Calculated properties

According to RPBE + harmonic transition-state theory on rescaled rev-vdW-DF2 geometries and vibrations, outward oxygen transport at the (111)-oriented copper surface (2.0 O atoms/nm², from its most stable site up to 2.15 Å deep to that on the surface) has a log10 of the rate constant in s⁻¹ (200 °C) of 12.9, a log10 of the rate constant in s⁻¹ (300 °C) of 12.9 and a log10 of the rate constant in s⁻¹ (400 °C) of 12.8.
At the RPBE + harmonic transition-state theory on rescaled rev-vdW-DF2 geometries and vibrations level, N diffusion into the Ru(0001) surface (1.7 N atoms/nm², from its most stable site up to 2.15 Å deep to that 2.15 to 4.3 Å deep) shows a log10 of the rate constant in s⁻¹ (200 °C) of -11.8, a log10 of the rate constant in s⁻¹ (300 °C) of -7.4 and a log10 of the rate constant in s⁻¹ (400 °C) of -4.4.
At the transition-state theory on r²SCAN+rVV10 level, the reaction Si-O + NH3 → Si-NH2 + H-O of one molecule with one Si-O bond in PSG with a 1:8 P:Si atomic ratio (modeled as Si32P4O74) (at one 1.62 Å bond picked as typical, with the attacked Si bonded to 4 O, and the leaving O to 2 Si at an angle of 131° to the bond) (remark: not checked against measurements; the glass is a bond-switching model; may be several orders of magnitude too high; no tunnelling or back reaction) shows a log10 of the rate constant in s⁻¹ (once the molecule is beside the bond, 25 °C) of -20.0 and a log10 of the rate per bond in s⁻¹ (in equilibrium with the gas at 1 bar, 25 °C) of -23.5.
At the transition-state theory on r²SCAN+rVV10 level, the reaction B-N + NH3 → B-NH2 + H-N of one molecule with one B-N bond in amorphous SiBCN with 8% H (modelled as Si28B24N54C8H10) (at one 1.51 Å bond picked for a low product, with the attacked B bonded to 3 N, and the leaving N to 1 B and 2 Si at angles of 96° and 105° to the bond) (remark: not checked against measurements; the glass is a bond-switching model; other bonds change too; this glass's gap and easiest reactions may be those of defects; the search may have missed a lower form; no tunnelling or back reaction) shows a log10 of the rate constant in s⁻¹ (once the molecule is beside the bond, 400 °C) of -41.7, a log10 of the rate per bond in s⁻¹ (in equilibrium with the gas at 1 bar, 400 °C) of -43.5, a log10 of the rate constant in s⁻¹ (once the molecule is beside the bond, 900 °C) of -19.6 and a log10 of the rate per bond in s⁻¹ (in equilibrium with the gas at 1 bar, 900 °C) of -23.0.
According to transition-state theory on r²SCAN+rVV10, the reaction Si-CH3 + H2 → Si-H + CH4 of one molecule with one Si-CH3 bond in hydrogenated amorphous silicon carbonitride (SiCN:H) with 39% H (modelled as Si36N22C28H54) (at one 1.87 Å bond picked as typical, with the attacked Si bonded to 1 H and 3 C, and the leaving C to 3 H and 1 Si at angles of 105°, 113° and 114° to the bond) (remark: not checked against measurements; the glass is a bond-switching model; other bonds change too; may be several orders of magnitude too high; no tunnelling or back reaction) has a log10 of the rate constant in s⁻¹ (once the molecule is beside the bond, 25 °C) of -37.8 and a log10 of the rate per bond in s⁻¹ (in equilibrium with the gas at 1 bar, 25 °C) of -39.8.
According to transition-state theory on ωB97M(2)//PBE0-D3(BJ) with Lindemann falloff, the gas-phase reaction SiI3OCH(CH3)2 → CH3CHCH2 + SiI3OH (remark: the same calculation in ωB97M-V missed its lab check on main-group rates) has a log10 of the rate constant in s⁻¹ (300 °C, in 100 Pa of N2) of -6.0.
According to transition-state theory on r²SCAN+rVV10, the reaction Si-H + H2 → Si-H + H2 of one molecule with one Si-H bond in amorphous Si44N62H26 (a model of SiN:H at 20 at.% H concentration) (at one 1.49 Å bond picked for a low transition state, with the attacked Si bonded to 1 H and 3 N, and the leaving H to 1 Si) (remark: not checked against measurements; the glass is a bond-switching model; other bonds change too; may be several orders of magnitude too high; no tunnelling or back reaction) has a log10 of the rate constant in s⁻¹ (once the molecule is beside the bond, 25 °C) of -23.4 and a log10 of the rate per bond in s⁻¹ (in equilibrium with the gas at 1 bar, 25 °C) of -29.2.
At the rev-vdW-DF2 + harmonic transition-state theory level, outward nitrogen transport at the (110)-oriented rhodium surface (1.6 N atoms/nm², from its most stable site 2.15 to 4.3 Å deep to that up to 2.15 Å deep) (remark: run without spin, though it may be magnetic) shows a log10 of the rate constant in s⁻¹ (200 °C) of 0.2, a log10 of the rate constant in s⁻¹ (300 °C) of 2.4 and a log10 of the rate constant in s⁻¹ (400 °C) of 3.9.
At the BEEF-vdW + harmonic transition-state theory on rescaled rev-vdW-DF2 geometries and vibrations level, outward O diffusion at RhAl(110) (Al/Rh termination) (the most weakly bound atom of an adsorbed layer of 5.3 O atoms/nm² (4 per cell), with the others left on the surface, from its most stable site 2.15 to 4.3 Å deep to that up to 2.15 Å deep) (remark: not checked against measurements) shows a log10 of the rate constant in s⁻¹ (200 °C) of 11.1, a log10 of the rate constant in s⁻¹ (300 °C) of 11.5 and a log10 of the rate constant in s⁻¹ (400 °C) of 11.7.
At the transition-state theory on r²SCAN-D4//PBE0-D3(BJ) with Lindemann falloff level, the gas-phase reaction AlHBr2 → AlBr + HBr (remark: the same calculation in ωB97M-V missed its lab check on main-group rates) shows a log10 of the rate constant in s⁻¹ (300 °C, in 100 Pa of N2) of -10.9.
At the transition-state theory on ωB97M-V//PBE0-D3(BJ) with Lindemann falloff level, the gas-phase reaction W(CH3)6 → W(CH2)(CH3)4 + CH4 (remark: this method missed its lab check on main-group rates) shows a log10 of the rate constant in s⁻¹ (300 °C, in 100 Pa of N2) of 0.3.
At the RPBE + harmonic transition-state theory on rescaled rev-vdW-DF2 geometries and vibrations level, outward diffusion of O at the Al-terminated γ-TiAl(110) surface (indices of the four-atom cell, 1.5 O atoms/nm², from its most stable site up to 2.15 Å deep to that on the surface) (remark: not checked against measurements) shows a log10 of the rate constant in s⁻¹ (200 °C) of 2.5, a log10 of the rate constant in s⁻¹ (300 °C) of 4.3 and a log10 of the rate constant in s⁻¹ (400 °C) of 5.6.